Calculated properties

DFT-r2SCAN gives orthorhombic CrLuB$_{4}$ (Pbam, orthorhombic) a nearest-neighbour spacing d(B–B) of 1.72 Å, a distance between the nearest chromium and boron atoms of 2.25 Å and a distance between the nearest lutetium and boron atoms of 2.57 Å.
DFT-r2SCAN predicts that tetragonal ordered MgIn$_{0.5}$Al$_{0.5}$ (P4/mmm, tetragonal) has a width of the photon-energy range with hyperbolic dispersion of 0.00 eV and an average imaginary part of the interband relative permittivity (800–2500 nm) of 22.
DFT-r2SCAN predicts that Ag4InGa (Cmcm) has a Ga 4s orbital occupancy per atom of 1.3, a barycentre of the filled part of the Ga 4s band referenced to the Fermi energy of -6.47 eV, a Ga 4p orbital occupancy per atom of 2.4 and a barycentre of the filled part of the Ga 4p band referenced to the Fermi energy of -3.91 eV.
DFT-r2SCAN gives Ca3Au4In4 (Immm) an imaginary dielectric function ε$_{2}$ (interband only) at 3 eV of 11 and an imaginary dielectric function ε$_{2}$ (interband only) at 5 eV of 4.7.
DFT-r2SCAN predicts that Zr6AlC4 (Cmcm) has an E$_{f}$ of -0.86 eV per atom.
DFT-r2SCAN gives monoclinic Rh$_{3}$BaAs$_{2}$ (C2/m, monoclinic) an imaginary dielectric function ε$_{2}$ (interband only) at 3 eV of 9.9 and an imaginary dielectric function ε$_{2}$ (interband only) at 5 eV of 6.1.
DFT-r2SCAN gives hexagonal CuNi$_{3}$Nb$_{2}$ (P6$_{3}$/mmc, hexagonal) a position of the reflectivity dip of 420 nm and a reflectivity at the bottom of the spectral dip of 54 %.
DFT-r2SCAN gives monoclinic V$_{2}$CrNa$_{2}$Se$_{6}$ (C2/m, monoclinic) a volume per atom of 22.0 A^3/atom.
DFT-r2SCAN gives tetragonal tristrontium aluminate (I4/mmm, tetragonal) a m$_{e}$* in the ab plane of 0.55 m0 and an electron m* (∥ c) of 1.3 m0.
DFT-r2SCAN predicts that tetragonal InTi$_{2}$ZrN (P4/mmm, tetragonal) has a plasma energy ħω_p of 1.86 eV, a √⟨v_F²⟩ of 2.26 ×10⁵ m/s, a ρλ of 35.0 ×10⁻¹⁶ Ω m², a ħω_p,min of 1.81 eV, an ω$_{p}$,max of 1.94 eV and a ρλ product along the best axis of 34.5 ×10⁻¹⁶ Ω m².
DFT-r2SCAN predicts that monoclinic iron germanide (C2/m, monoclinic) has a stiffness matrix element C$_{46}$ of 1.7 GPa.
r2SCAN+rVV10 predicts that monoclinic Os$_{3}$H$_{2}$C$_{8}$O$_{8}$S$_{2}$ (C2/c, monoclinic) has a distance between the nearest carbon and oxygen atoms of 1.14 Å, a distance between the nearest osmium and hydrogen atoms of 1.75 Å, a distance between the nearest osmium and carbon atoms of 1.88 Å and a distance between the nearest osmium and sulfur atoms of 2.43 Å.
DFT-r2SCAN gives SrCaCu2O4 (I4/mmm) a K/G of 1.72, a speed of sound (longitudinal) of 6.57 km/s, a shear wave velocity of 3.76 km/s, a Debye-averaged speed of sound of 4.18 km/s, a T$_{Debye}$ of 537 K and a minimum phonon thermal conductivity of 1.5 W m-1 K-1.
DFT-r2SCAN gives orthorhombic ScLaS$_{3}$ (Pnma, orthorhombic) a b-axis electron effective mass of 0.44 m0, an a-axis electron effective mass of 0.54 m0 and an electron m* (∥ c) of 0.71 m0.
r2SCAN+rVV10 gives Ag(HF2)F3 (P-1) a volume per atom of 11.9 A^3/atom.
r2SCAN+U gives orthorhombic CrSr$_{2}$O$_{4}$ (Pnma, orthorhombic) a site-projected magnetic moment of Cr of 1.47 Bohr magnetons.